{"compound": "LaCl3(10-10) facet", "system": "reaction La(PF3)* + 3 Cl* → La vacancy + LaCl3(PF3)(g) at a top La atom (originally bonded to 8 Cl), 1.96 nm² cell", "method": "ωB97M-V//r2SCAN+rVV10", "remark": "not checked against measurements", "etch product desorption energy [eV]": 5.54}
{"compound": "SnF4(001) facet", "system": "reaction Sn(HCOO)4* → Sn vacancy + Sn(HCOO)4(g) at a top Sn atom (originally bonded to 6 F), 1.65 nm² cell", "method": "HSE06-D3(BJ)//r2SCAN+rVV10", "remark": "not checked against measurements; a state may be metastable", "etch product desorption energy [eV]": 3.59}
{"compound": "InF3(01-12) facet", "system": "reaction In(acnac)3* → In vacancy + In(acnac)3(g) (acnac = 4-iminopent-2-en-2-olate) at a top In atom (originally bonded to 6 F), 1.17 nm² cell", "method": "HSE06-D3(BJ)//r2SCAN+rVV10", "remark": "not checked against measurements; a state may be metastable; crowded by its periodic images", "etch product desorption energy [eV]": 3.74}
{"compound": "six-coordinate site of α-AlF3(01-12)", "system": "reaction Al(CH3CN)2* + 3 F* → Al vacancy + AlF3(CH3CN)2(g) at a top Al atom (originally bonded to 6 F), 1.92 nm² cell", "method": "r2SCAN+rVV10", "remark": "not checked against measurements; a state may be metastable", "etch product desorption energy [eV]": 5.27}
{"compound": "BaF2(111)", "system": "reaction Ba(Me2amd)* + F* → Ba vacancy + BaF(Me2amd)(g) (Me2amd = N,N'-dimethylacetamidinate) at a top Ba atom (originally bonded to 7 F), 1.48 nm² cell", "method": "HSE06-D3(BJ)//r2SCAN+rVV10", "remark": "not checked against measurements", "etch product desorption energy [eV]": 5.30}
{"compound": "fluorinated monoclinic HfO2(-111), with 18.3 F per nm²", "system": "reaction Hf(THF)* + 4 F* → Hf vacancy + HfF4(THF)(g) at a top Hf atom (originally bonded to 6 F; already out on the surface, 6.3 Å from its lattice site), in a rebuilt form of the surface, 1.31 nm² cell", "method": "HSE06-D3(BJ)//r2SCAN+rVV10", "remark": "not checked against measurements; a state may be metastable; the surface has many rebuilt forms, and lower ones may exist; the surface is metastable, as it has a lower form", "etch product desorption energy [eV]": 3.09}
{"compound": "CuCl(110)", "system": "reaction Cu(NH3)2* + Cl* → Cu vacancy + CuCl(NH3)2(g) at a top Cu atom (originally bonded to 3 Cl), 1.60 nm² cell", "method": "HSE06-D3(BJ)//r2SCAN+rVV10", "remark": "not checked against measurements; a state is an ion pair, not a neutral adsorbed molecule; the whole slab distorted, so it may not be the real surface", "etch product desorption energy [eV]": 2.62}
{"compound": "surface-fluorinated rutile-type SnO2(110) with an areal F density of 9.3 nm⁻²", "system": "reaction Sn(CF3COO)4* → Sn vacancy + Sn(CF3COO)4(g) at a top Sn atom (originally bonded to 5 O and 1 F), 1.29 nm² cell", "method": "HSE06-D3(BJ)//r2SCAN+rVV10", "remark": "not checked against measurements; a state may be metastable; sensitive to the slab's thickness", "etch product desorption energy [eV]": 3.23}
{"compound": "AgCl(100) facet", "system": "reaction Ag(TMEDA)* + Cl* → Ag vacancy + AgCl(TMEDA)(g) (TMEDA = tetramethylethylenediamine) at a top Ag atom (originally bonded to 4 Cl), 1.81 nm² cell", "method": "r2SCAN+rVV10", "remark": "not checked against measurements; the whole slab distorted, so it may not be the real surface", "etch product desorption energy [eV]": 2.68}
{"compound": "amorphous GaF3", "system": "reaction Ga(HCOO)3* → Ga vacancy + Ga(HCOO)3(g) at a top Ga atom (originally bonded to 5 F), 1.39 nm² cell", "method": "rev-vdW-DF2//r2SCAN+rVV10", "remark": "not checked against measurements; one site of one small amorphous model", "etch product desorption energy [eV]": 2.37}
{"compound": "YF3(010) with one added YF3 unit", "system": "reaction Y(acac)2* + F* → YF(acac)2(g) at the added Y atom (originally bonded to 6 F), 1.66 nm² cell", "method": "ωB97M-V//r2SCAN+rVV10", "remark": "not checked against measurements", "etch product desorption energy [eV]": 2.72}
{"compound": "fluorinated anatase TiO2(101), with 10.3 F per nm²", "system": "reaction TiI* + 3 F* → Ti vacancy + TiF3I(g) at a top Ti atom (originally bonded to 4 O and 2 F), 1.16 nm² cell", "method": "HSE06-D3(BJ)//r2SCAN+rVV10", "remark": "not checked against measurements", "etch product desorption energy [eV]": 3.90}